Simulation summary

Compound & Symmetry & Theory & Remark & Energy of mixing from MgCdS2 and MgCdSe2 in the P1 structure [meV/atom] \\
\hline
ordered Mg0.5Cd0.5Se0.75S0.25 & No. 1 & HSE06 & doubtful: it includes the strain energy of another functional's geometry & 2.011 \\